Computed values

## hydrogenated amorphous silicon, with 10% H (modelled as H12Si108), one NH3 molecule, at one cell's bottleneck, in a ring of 10 Si atoms, centred 1.32 Å from the nearest atom of the undisturbed glass, closest contact H to H 1.62 Å, at the transition state
r2SCAN+rVV10 results
remark: a learned potential made the glass; for the intact gas, which may also react with the glass; a lower path may be missing
highest harmonic eigenfrequency of the guest with the glass immobilised: 3470 cm-1
2nd largest harmonic wavenumber of the guest species with the host immobilized: 3400 cm-1
3rd highest harmonic eigenfrequency of the guest with the glass immobilised: 3290 cm-1
4th highest harmonic frequency of the guest (host atoms fixed): 1560 cm-1
5th highest harmonic frequency of the guest (host atoms fixed): 1530 cm-1
6th highest harmonic frequency of the guest (host atoms fixed): 1110 cm-1

## O at an interstitial site in low-density amorphous InGaZnO$_4$, ρ = 5.24 g cm⁻³, at a site where it rests at charge 0 as a peroxide ion, with O bonded to Ga at 1.99 Å, In at 2.21 Å, and O bonded to Zn at 2.07 Å, In at 2.25 Å, Zn at 2.29 Å
HSE06 (relaxed in HSE06) results
remark: a learned potential made the glass; not checked against measurements, and a related check on crystals missed; one site in one model; a lower form of another sort isn't counted
(0/-1) thermodynamic transition level below the conduction band edge: 0.39 eV
acceptor ionization energy (0/-1): 2.15 eV

## W (No. 229), stretched along [111], otherwise unconstrained
r2SCAN results
ε$_{trans}$ along [1$\bar{1}$0] at ε$_{axial}$ = +1%: -0.3 %
ε$_{trans}$ along [1$\bar{1}$0] at ε$_{axial}$ = +2.5%: -0.7 %
ε$_{trans}$ along [1$\bar{1}$0] at ε$_{axial}$ = +5%: -1.4 %
ε$_{trans}$ along [1$\bar{1}$0] at ε$_{axial}$ = +7.5%: -2.1 %
ε$_{trans}$ along [1$\bar{1}$0] at ε$_{axial}$ = +10%: -2.8 %
ε$_{trans}$ along [1$\bar{1}$0] at ε$_{axial}$ = +12.5%: -3.4 %

## RhLaGe$_3$ (No. 107), relaxed using the r2SCAN functional
r2SCAN + Boltzmann transport with a constant mean free path results
remark: this method missed its lab check; the bands' parts of the mean Hall coefficient nearly cancel, so unequal scattering could change even its sign
apparent carrier concentration from the magnitude of the mean Hall coefficient at 295 K: 3.31 ×10²² cm⁻³
carrier Hall mobility normalised to a mean free path of 1 nm at 295 K: 0.964 cm2/V·s